Computed values

## needle-like strontium hafnium selenide
r2SCAN+rVV10 results
nearest neighbours (Hf–Se): 2.64 Å
nearest neighbours (Sr–Se): 3.07 Å